wurtzite AlN (P63mc), Tc on Al's site, net spin 0 μB at charge 0 and 1 μB at charge -1, in a metastable form at charge -1 by r²SCAN (remark: such values missed their lab check) => relaxation energy (charge 0, from the geometry of charge -1) 0.75 eV, Huang Rhys factor (charge 0, from the geometry of charge -1) 11, effective phonon energy (charge 0, along the 0/-1 configuration coordinate) 62 meV, relaxation energy (charge -1, from the geometry of charge 0) 0.71 eV, Huang Rhys factor (charge -1, from the geometry of charge 0) 11, effective phonon energy (charge -1, along the 0/-1 configuration coordinate) 58 meV